DFT results

## 3C-silicon carbide, point defect Fe_C, off-site Fe (Fe_i-vacancy-like), q = +1, total spin moment 1 μ_B
PBEsol (partly with r²SCAN force constants) + T-matrix results
remark: not checked against measurements; the defect's scattering is probably a little low; a charged defect's resonance can depend on the cell's size; leaves out scattering by the defect's spin or reorientation; from a small supercell, whose images affect the defect strongly; rough, as it relaxed to another structure than r2SCAN's; that move may be an artifact of one k-point; sensitive to a small gap between the defect's levels
lowest phonon resonance frequency (sharp or broad resonance) in the scattering phase shifts: 3.9 THz

## otherwise uncovered (110) surface of InAs, reaction SH* → S* + H* (decomposition of an adsorbed fragment; the group's H moves to a surface As atom that is three or more bonds from its site, and its S atom bonds to a surface In atom that is two bonds from its site) at two bonded surface atoms (In-SH and As-H), lateral cell area of 1.57 nm²
ωB97M-V//r²SCAN+rVV10 results
remark: not checked against measurements
energy change of the reaction: 1.14 eV
reaction energy to the product, at the best site found: 0.90 eV

## non-crystalline HfO2 carrying 6.7 fluorine atoms per nm² of surface, C atom (bonded to H, O and 2 C) of intact adsorbed iPrOH, areal coverage of 0.84 per square nanometer
r²SCAN on r²SCAN+rVV10 geometries results
remark: one small patch, and a learned potential made the glass; the surface is metastable, as it has a lower form; a bond of the surface opens
Bader effective charge of carbon in the ground state: 0.50 e
Bader atomic charge q(C) in the core-hole final state, hole charge counted: -0.58 e
change in adsorbate Bader electron population from the ground state to the core-hole state (overestimates electron transfer): 0.10

## rock-salt magnesium oxide, Na_Mg-Na_Mg pair, charge 0, spin 1, about D2h symmetry, nucleus: O with 4 Mg at 2.05 to 2.19 Å and 2 Na at 2.30 Å, with the most spin, mean of 2 alike
PBEsol on HSE06 geometries results
remark: HSE06, which gave the structure, may spread the hole too far; not a gapped ground state in this method
¹⁷O isotropic hyperfine coupling constant: -5.96 MHz
¹⁷O anisotropic hfi parameter (A∥ − a)/2: -21.1 MHz
¹⁷O nuclear quadrupole coupling e²Qq/h: -4.41 MHz
net unpaired spin inside the atomic Voronoi polyhedron: 0.378 electrons